formula & symmetry & system & method & remark & formation energy [eV/atom] \\
\hline
NiPtSi & #129 & - & DFT (r2SCAN) & - & -0.66 \\
MgSnO$_{3}$ (magnesium metastannate) & #127 & - & DFT (r2SCAN) & - & -1.98 \\
ordered Hg$_{0.2}$Zn$_{0.8}$Se$_{0.8}$Te$_{0.2}$ & #160 & - & WC & doubtful: it includes the strain energy of another functional's geometry & -0.45 \\
Ru$_{4}$TiGe$_{3}$ & #139 & - & rev-vdW-DF2 & - & -0.35 \\
Sr$_{4}$GeTeSe$_{4}$ & #87 & - & PET-OMat-S (machine-learned potential) & - & -1.59 \\
CrW$_{4}$NbTiTa & #166 & ordered, space group R$\bar{3}$m, 0% unlike pairs & MACE-MPA-0 (machine-learned potential) & - & 0.00 \\
AlAuSe$_{2}$ & #122 & - & hybrid DFT (HSE06) & - & -0.61 \\
Sn$_{2}$CdPbTe$_{4}$ & #139 & - & DFT (r2SCAN) & - & -0.35 \\
BiPd$_{2}$Te$_{3}$ & #164 & - & SG4 & - & -0.35 \\
Sn$_{4}$Ca$_{2}$Sr & #71 & - & MACE-MPA-0 (machine-learned potential) & - & -0.56 \\
BiCuRb$_{5}$As & #160 & - & hybrid DFT (HSE06) & - & -0.34 \\
Bi8Te3 & R-3m & - & SCAN+rVV10 & - & -0.07 \\
NbMo$_{2}$WSe$_{8}$ & #156 & - & vdW-DF2 & - & -0.58 \\
AuNi$_{3}$Se & #221 & - & hybrid DFT (HSE06) & doubtful: it includes the strain energy of another functional's geometry & 0.25 \\
HgZnCd$_{4}$Te$_{6}$ & #1 & - & hybrid DFT (HSE06) & - & -0.53 \\
ZrSnSSe$_{3}$ & #11 & - & PET-OMAD-S+D3(BJ) (machine-learned potential) & - & -0.88 \\
Nb$_{5}$CN$_{4}$ & #166 & - & DFT (r2SCAN) & - & -1.08 \\
PbRhF6 & R-3m & - & DFT (r2SCAN) & - & -2.08 \\
Co$_{7}$RuTa$_{4}$ & #10 & - & DFT (PBEsol) & - & -0.23 \\
ordered Mg$_{0.25}$Hg$_{0.25}$Zn$_{0.5}$O & #121 & - & TM & doubtful: it includes the strain energy of another functional's geometry & -1.43 \\
Cu$_{4}$AgIr$_{3}$ & #8 & - & SOGGA & doubtful: it includes the strain energy of another functional's geometry & 0.22 \\
C$_{3}$Si$_{2}$ & #74 & - & hybrid DFT (HSE06) & doubtful: it includes the strain energy of another functional's geometry & 0.50 \\
Au$_{4}$Pd$_{3}$Hf$_{2}$ & #12 & - & AM05 & doubtful: it includes the strain energy of another functional's geometry & -0.64 \\
Al$_{2}$NiPd$_{6}$ & #69 & - & DFT (LDA) & doubtful: it includes the strain energy of another functional's geometry & -0.56 \\
InLuSr$_{2}$Te$_{4}$ & #74 & ordered, space group C2/m, 62% unlike pairs & AM05 & doubtful: it includes the strain energy of another functional's geometry & -1.21 \\
In$_{2}$S$_{2}$Se & #166 & - & r²SCAN+D3(BJ) & - & -0.75 \\
Cd3Y3RhCuZn & P-62c & - & DFT (r2SCAN) & - & -0.48 \\
Pd$_{6}$SbTe$_{2}$ & #107 & - & hybrid DFT (HSE06) & - & -0.55 \\
MnBaSi & #198 & - & DFT (PBE) & - & -0.05 \\
GaAu$_{3}$La$_{4}$ & #25 & - & DFT (PBEsol) & - & -0.71 \\
CuCo$_{2}$ & #164 & - & DFT (LDA) & doubtful: it includes the strain energy of another functional's geometry & 0.08 \\
IrMoNb$_{2}$ & #123 & - & LAK & doubtful: it includes the strain energy of another functional's geometry & -0.32 \\